clean ruthenium (0001) surface, reaction Ru(tmm)(CO)3 → C7H5O3Ru* + H* (by C-H scission; Ru(tmm)(CO)3 = tricarbonyl(trimethylenemethane)ruthenium) at a full inhibitor layer of pinacolborane (bound by HBpin → BC6H12O2* + ½ H2; 2.5 per nm²), 1.57 nm² supercell, gas pressure 10 Pa
functional: transition-state theory on r2SCAN+rVV10
remark: not checked against measurements; from a constrained structure, not a true saddle; the inhibitors move aside, over an unknown barrier; the top may be a constrained point on the way into the layer; with estimated vibrations
Arrhenius parameter Ea for the rate constant from the adsorbed state at 250 °C: 1.65 eV
log10 of the frequency factor for reaction of the adsorbed molecule in s⁻¹ at 250 °C: 12.1
log10 of the forward rate constant from the adsorbed state (s⁻¹) at 250 °C: -3.9
log10(k_rev/s⁻¹) at 250 °C: 1.7
log10 of the fraction of impinging molecules that react at 250 °C: -17.7

amorphous SiO2 surface with an OH density of 4.1 nm⁻², reaction O-H* + Cu(hfac)2 → O-Cu(hfac)* + Hhfac (Cu(hfac)2 = bis(hexafluoroacetylacetonato)copper), lateral cell area: 2.90 nm²
functional: r2SCAN+rVV10
remark: one patch of a glass that a learned potential made; the slab has a lower form
Cu-O distance of the bond formed in the reaction, in the product geometry: 1.90 Å

clean molybdenum (110) surface, reaction [C2H5S]* + Mo(CO)6 → [C2H5S]Mo(CO)5* + CO at a full inhibitor layer of ethanethiol (bound by EtSH → C2H5S* + ½ H2; 5.9 per nm²), less one molecule per cell,, 1.54 nm² supercell, gas pressure 10 Pa
functional: transition-state theory on r2SCAN+rVV10
remark: not checked against measurements; from a constrained structure, not a true saddle; with estimated vibrations
log10 of the frequency factor for reaction of the adsorbed molecule in s⁻¹ at 250 °C: 9.0
log10 of the forward rate constant from the adsorbed state (s⁻¹) at 250 °C: 0.6
log10 of the fraction of impinging molecules that react at 250 °C: -13.5

hydroxylated monoclinic ZrO2(-111), with 4.5 bridging OH per nm², carrying the product of O-H* + MoO2(acac)2 → O-MoO2(acac)* + Hacac, reaction MoO2(acac)* + H2 → MoHO(OH)(acac)*, lateral cell area: 1.33 nm²
functional: r2SCAN+rVV10
H-O distance of the bond formed in the reaction, in the product geometry: 0.96 Å
Mo-H distance of the bond formed in the reaction, in the product geometry: 1.71 Å

amorphous Si3N4 surface with 4.3 F atoms and 4.3 NH groups per nm², reaction Ru(dmbd)(CO)3 → RuC9H10O3* (in which the surface's Si-N bond parts; Ru(dmbd)(CO)3 = tricarbonyl(2,3-dimethylbutadiene)ruthenium), lateral cell area: 1.16 nm²
functional: r2SCAN+rVV10
remark: this method missed its lab check on barriers; its edge-sharing tetrahedra may be unusually reactive; one patch of a glass that a learned potential made; the slab has a lower form
activation energy Ea referenced to the adsorbed state: 2.05 eV
transition-state level, with the zero of energy at the separated reactants: 1.25 eV

amorphous HfO2 surface with an OH density of 6.7 nm⁻², reaction O-H* + LaCp3 → O-La(C5H5)2* + CpH (LaCp3 = tris(cyclopentadienyl)lanthanum) at a full inhibitor layer of aniline (bound by aniline + OH* → C6H6N* + H2O; 4.2 per nm²), less one molecule per cell,, lateral cell area: 1.19 nm²
functional: rev-vdW-DF2//r2SCAN+rVV10
remark: not checked against measurements; a surface atom is drawn up, over an unknown barrier; one patch of a glass that a learned potential made
ΔE_rxn (separated reactants → adsorbed products): 0.60 eV
overall reaction energy, separated reactants to separated products: 0.28 eV

clean cobalt (0001) surface, reaction Ru(tmm)(CO)3 → C7H5O3Ru* + H* (by C-H scission; Ru(tmm)(CO)3 = tricarbonyl(trimethylenemethane)ruthenium) at a full inhibitor layer of trimethoxy(propyl)silane (bound by Si(nPr)(OMe)3 → SiC6H15O3* + ½ H2; 1.4 per nm²), lateral cell area: 1.47 nm²
functional: optB88-vdW//r2SCAN+rVV10
remark: not checked against measurements; the inhibitors move aside, over an unknown barrier
ΔE_rxn (separated reactants → adsorbed products): -2.10 eV

(2×1)-reconstructed Si0.5Ge0.5(100) with each dimer atom capped by one H, reaction Ge-H* + Si3H8 → Ge-SiH3* + SiH3(SiH3), 1.22 nm² supercell, gas pressure 10 Pa
functional: transition-state theory on rev-vdW-DF2//r2SCAN+rVV10
remark: this method missed its lab check on sticking probabilities; one random arrangement of the alloy; with estimated vibrations
log₁₀ of the net reaction rate per surface site (s⁻¹) at 150 °C, side reactions ignored: -20.3
log₁₀ of the net reaction rate per surface site (s⁻¹) at 250 °C, side reactions ignored: -16.6
log₁₀ of the net reaction rate per surface site (s⁻¹) at 350 °C, side reactions ignored: -14.0
log₁₀ of the net reaction rate per surface site (s⁻¹) at 450 °C, side reactions ignored: -12.1

bare TiN(100) slab, reaction Ru(EtCp)(NC4H4) → C11H12NRu* + H* (by C-H scission, with the H going to the surface's N; Ru(EtCp)(NC4H4) = (ethylcyclopentadienyl)(pyrrolyl)ruthenium), lateral cell area: 1.16 nm²
functional: optB88-vdW//r2SCAN+rVV10
remark: not checked against measurements
ΔE_rxn (separated reactants → adsorbed products): -0.79 eV

clean copper (111) surface, reaction 2 PC6H6O3* → PC6H6O2* + PC6H5O3* + HO* at a full inhibitor layer of phenylphosphonic acid (bound by PhPO3H2 → PC6H6O3* + ½ H2; 4.7 per nm²), lateral cell area: 1.48 nm²
functional: transition-state theory on r2SCAN+rVV10
remark: this method missed its lab check on layers' densities and losses; faster ways of decomposing weren't searched; other bonds change too; the product can fall back, so it assumes a further step that takes 1 s; the products may lie far above their lowest places; with estimated vibrations
log₁₀ of the net reaction rate per surface site (s⁻¹) at 150 °C, side reactions ignored: -25.0
log₁₀ of the net reaction rate per surface site (s⁻¹) at 250 °C, side reactions ignored: -20.2
log₁₀ of the net reaction rate per surface site (s⁻¹) at 350 °C, side reactions ignored: -16.9
log₁₀ of the net reaction rate per surface site (s⁻¹) at 450 °C, side reactions ignored: -14.6

bare TiC(100) slab, reaction Ru(tmm)(CO)3 → Ru(tmm)(CO)2* + CO* (Ru(tmm)(CO)3 = tricarbonyl(trimethylenemethane)ruthenium) at a full inhibitor layer of butanethiol (bound by BuSH → C4H9S* + H*; 2.5 per nm²), lateral cell area: 1.21 nm²
functional: rev-vdW-DF2//r2SCAN+rVV10
remark: not checked against measurements; an unconfirmed saddle
transition-state level, with the zero of energy at the separated reactants: 0.23 eV
activation energy Ea referenced to the adsorbed state: 0.75 eV
TS energy on the inhibited surface relative to that on the uninhibited surface, each at its best site: 0.70 eV

amorphous Al2O3 with 7.2 F per nm², reaction Hf(NEtMe)4 → Hf(NEtMe)3* + NEtMe* (Hf(NEtMe)4 = tetrakis(ethylmethylamido)hafnium), 2.22 nm² cell, gas at 10 Pa
functional: transition-state theory on r2SCAN+rVV10
remark: this method missed its lab check on sticking probabilities; one patch of a glass that a learned potential made; the slab has a lower form
log10(k_rev/s⁻¹) at 250 °C: -6.9
log10 of the fraction of impinging molecules that react at 250 °C: 0.0

pristine Ge(100) with tilted dimers in a p(2×2) arrangement, (tert-butyl)phosphine adsorbed, lateral cell area: 1.28 nm²
functional: r2SCAN+rVV10
molecular adsorption energy (negative if bound): -1.55 eV

amorphous WO3 with 4.1 OH per nm² (a model of tungsten's native oxide), reaction O-H* + Ru(PhEt)(Et-chd) → O-Ru(PhEt)(Et-chd·H)* (Ru(PhEt)(Et-chd) = (1-ethyl-1,4-cyclohexadiene)(ethylbenzene)ruthenium), 1.46 nm² cell, gas at 10 Pa
functional: transition-state theory on HSE06-D3(BJ)//r2SCAN+rVV10
remark: r2SCAN+rVV10 missed its lab check on sticking probabilities; a higher saddle may lie on the way; a lower path may exist; an electron probably moves on adsorption; an upper limit; crowded by its periodic images; its electronic state is in doubt; one patch of a glass that a learned potential made; the adsorbed molecule is an ion; with estimated vibrations
log10 of the forward rate constant from the adsorbed state (s⁻¹) at 250 °C: 0.0

bare W(110), tricarbonyl(cycloheptatriene)molybdenum adsorbed on a full inhibitor layer of (dimethylamino)trimethylsilane (bound by SiMe3(NMe2) → SiC5H14N* + ½ H2; 2.0 per nm²), less one molecule per cell,, 1.48 nm² cell
functional: r2SCAN+rVV10
remark: the adsorbed molecule has taken so much charge that it has all but reacted
shortest adsorbate–surface Mo–W distance (Mo of the adsorbate, W of the surface): 2.73 Å

bare Ru(0001) vs. a-Al2O3 (7.2 OH/nm²), initial uptake of bis(acetylacetonato)dicarbonylruthenium with no inhibitor, 10 Pa precursor partial pressure
functional: transition-state theory on rev-vdW-DF2//r2SCAN+rVV10 (no better than guessing on published processes)
remark: this method missed its lab check on sticking probabilities; first steps on ideal surfaces, not a film's selectivity; one patch of a glass that a learned potential made; the slab has a lower form; this approach missed its lab check on selectivity; uptake on Ru(0001) may be too high
log10[uptake rate on Ru(0001) / uptake rate on Al2O3] at 150 °C: 13.6
log10[uptake rate on Ru(0001) / uptake rate on Al2O3] at 250 °C: 11.8
log10[uptake rate on Ru(0001) / uptake rate on Al2O3] at 350 °C: 10.9

bare Pnma-NiSi(010) (b < a, c), reaction C4H9S* → C4H9* + S* at a full inhibitor layer of butanethiol (bound by BuSH → C4H9S* + H*; 4.4 per nm²), lateral cell area: 1.13 nm²
functional: optB88-vdW//r2SCAN+rVV10
remark: r2SCAN+rVV10 missed its lab check on layers' densities and losses; a lower path may exist; the slab has a lower form
reaction barrier: 0.45 eV

N-MoO2Br* on AlN(0001) (surface Al terminated by 75% NH2 and 25% NH3), formed by reaction of MoO2Br2 with N-H* and elimination of HBr, reaction MoO2Br* + H2 → MoHO2* + HBr, 1.00 nm² supercell, gas pressure 10 Pa
functional: transition-state theory on optB88-vdW//r2SCAN+rVV10
remark: not checked against measurements; an unconfirmed saddle; the polar slab has an unscreened field; the precursor's own reaction is doubtful; with estimated vibrations
Arrhenius parameter Ea for the rate constant from the adsorbed state at 250 °C: 1.59 eV
log10 of the forward rate constant from the adsorbed state (s⁻¹) at 250 °C: -3.7
log10 of the fraction of impinging molecules that react at 250 °C: -16.2

bare WC(0001), ending in W versus methylated amorphous SiO2 (a model of SiOCH), with 2.8 Si-CH3 and 1.4 OH per nm², initial uptake of tricarbonyl(2,3-dimethylbutadiene)ruthenium with no inhibitor, 10 Pa precursor partial pressure
functional: transition-state theory on rev-vdW-DF2//r2SCAN+rVV10 (no better than guessing on published processes)
remark: this method missed its lab check on sticking probabilities; first steps on ideal surfaces, not a film's selectivity; one patch of a glass that a learned potential made; the slab may have a lower form; this approach missed its lab check on selectivity; uptake on SiOCH may be too low; uptake on WC(0001) may be too high
log10 of the uptake rate ratio, WC(0001) versus SiOCH, 150 °C: 14.3

clean platinum (111) surface, reaction HfCp(NMe2)3 → Hf(NMe2)3* + C5H5* (HfCp(NMe2)3 = (cyclopentadienyl)tris(dimethylamido)hafnium), 1.07 nm² supercell, gas pressure 10 Pa
functional: transition-state theory on optB88-vdW//r2SCAN+rVV10
remark: r2SCAN+rVV10 missed its lab check on sticking probabilities; a lower path may exist; crowded by its periodic images; its electronic state is in doubt; with estimated vibrations
log10 of the forward rate constant from the adsorbed state (s⁻¹) at 250 °C: 3.4

(0001) surface of wurtzite CoO bearing 5.7 bridging OH groups per square nanometre, representing cobalt native oxide, reaction Ru(tmm)(CO)3 → Ru(tmm)(CO)2* + CO (Ru(tmm)(CO)3 = tricarbonyl(trimethylenemethane)ruthenium) at a full inhibitor layer of butanethiol (bound by BuSH + OH* → C4H9S* + H2O; 5.7 per nm²), lateral cell area: 1.40 nm²
functional: r2SCAN+rVV10
remark: not checked against measurements; a structure isn't fully relaxed; from a constrained structure, not a true saddle
transition-state level, with the zero of energy at the separated reactants: 7.44 eV
activation energy Ea referenced to the adsorbed state: 7.82 eV
TS energy on the inhibited surface relative to that on the uninhibited surface, each at its best site: 6.75 eV

bare WC(0001), ending in W, reaction Ru(dmbd)(CO)3 → Ru(dmbd)(CO)2* + CO* (Ru(dmbd)(CO)3 = tricarbonyl(2,3-dimethylbutadiene)ruthenium), 0.88 nm² cell
functional: rev-vdW-DF2//r2SCAN+rVV10
remark: r2SCAN+rVV10 missed its lab check on barriers; a lower path may exist; other bonds change too
activation energy Ea referenced to the adsorbed state: 0.73 eV
transition-state level, with the zero of energy at the separated reactants: -4.44 eV

amorphous Si2N2O with surface coverages of 1.7 nm⁻² for NH2, 3.4 nm⁻² for OH and 3.4 nm⁻² for NH, reaction N-H* + Hf(OtBu)4 → N-Hf(OtBu)3* + tBuOH (Hf(OtBu)4 = tetrakis(tert-butoxo)hafnium), 1.18 nm² supercell, gas pressure 10 Pa
functional: transition-state theory on r2SCAN+rVV10
remark: this method missed its lab check on sticking probabilities; a lower, reacted state exists; crowded by its periodic images; its edge-sharing tetrahedra may be unusually reactive; one patch of a glass that a learned potential made; the slab has a lower form; with estimated vibrations
log₁₀ of the net reaction rate per surface site (s⁻¹) at 150 °C, side reactions ignored: 1.6
log₁₀ of the net reaction rate per surface site (s⁻¹) at 250 °C, side reactions ignored: 0.2
log₁₀ of the net reaction rate per surface site (s⁻¹) at 350 °C, side reactions ignored: -0.8
log₁₀ of the net reaction rate per surface site (s⁻¹) at 450 °C, side reactions ignored: -1.5